Calculated properties

[r²SCAN+rVV10] CaB2O4(101)/P(010): work of interfacial separation = 0.275 J/m², shortest distance across the interface = 3.09 angstrom, interface dipole potential step ΔV = -0.128 eV